DFT results

Q: What does LAK give for cubic Pd2Si in Fm-3m (remark: without LO-TO splitting)?
A: The top optical phonon is 286 cm⁻¹.